| formula | symmetry | case | expt. | functional | calculated band gap [eV] |
|---|---|---|---|---|---|
| K2ZnO2 | No. 72 | - | - | G0W0 with spin-orbit coupling | 4.61 |
| MgZnGeTe3 | No. 160 | - | - | hybrid DFT (HSE06) | 1.85 |
| Li2Ba2SiH2 | No. 164 | - | - | HSE06+D3 | 0.17 |
| Na2PtTe2 | No. 71 | - | - | hybrid DFT (HSE06) | 1.10 |
| OsIrAl2 | No. 225 | - | - | DFT (PBEsol) | 0.00 |
| 2H-MoSe2 | P63/mmc | - | band gap 1.1 eV (n-type) | hybrid DFT (HSE06) | 1.38 |
| silver tetrachloroaurate (AgAuCl4) | No. 15 | - | - | hybrid DFT (HSE06) | 1.72 |
| sodium orthonitrate (Na3NO4) | No. 8 | - | - | DFT (r2SCAN) | 4.26 |
| NaY3SiS7 | No. 173 | - | - | hybrid DFT (HSE06) | 3.17 |
| indium sulfide bromide (InSBr) | No. 59 | - | - | hybrid DFT (HSE06) | 2.72 |
| lead tungstate (PbWO4) | No. 13 | - | PbWO4 (scheelite, I41/a): band gap 3.9 eV | hybrid DFT (HSE06) | 3.80 |
| KCd2AlO4 | No. 121 | start: r²SCAN | - | GW (G0W0 from r2SCAN) | 3.27 |
| RbMoSbO6 | No. 46 | - | - | hybrid DFT (HSE06) | 3.91 |
| Rb4(N3)3I | No. 139 | - | - | hybrid DFT (HSE06) | 5.24 |
| NaRhH3 | No. 221 | - | - | DFT (PBEsol) | 0.00 |
| BaB2C5 | No. 5 | - | - | DFT (r2SCAN) | 0.26 |
| LaMg3N3 | No. 176 | - | - | hybrid DFT (HSE06) | 2.11 |
| Hg2Ti2O(PO4)2 | No. 87 | start: r²SCAN | - | GW (G0W0 from r2SCAN) | 3.25 |
| Sc3Ta3O2Se10 | No. 2 | - | - | hybrid DFT (HSE06) | 0.97 |
| KNa2H3 | No. 12 | - | - | hybrid DFT (HSE06) | 4.42 |
| CsLi2Cl3 | I4/mmm | - | - | hybrid DFT (HSE06) | 6.80 |
| Ba2Ca2P2O | No. 139 | - | - | G0W0 with spin-orbit coupling | 1.45 |
| PdCu2Al6 | P-62m | - | - | DFT (r2SCAN) | 0.00 |
| AuSbS | Pca21 | - | - | hybrid DFT (HSE06) | 0.66 |
| Pb5Ta4O15 | No. 164 | - | - | hybrid DFT (HSE06) | 4.00 |
| PbSnS2 | No. 26 | - | PbSnS2 (Pnma): optical gap 1.05 eV | vdW-DF-cx | 0.75 |
| Li2HgSnSe4 | I-42m | - | Li2HgSnSe4 (Pmn21): band gap 1.93 eV (single crystal) | DFT (r2SCAN) | 1.27 |
| CaMoB4 | No. 191 | - | - | DFT (PBEsol) | 0.00 |
| Tc2BeB | Amm2 | - | - | DFT (r2SCAN) | 0.00 |
| Zn5Sb2Br4 | C2 | - | - | DD-RSH-CAM with spin-orbit coupling | 2.52 |
| RaHgTeS | Cmc21 | - | - | G0W0 with spin-orbit coupling | 1.64 |
| Li4MgP2 | No. 166 | - | - | hybrid DFT (HSE06) | 1.33 |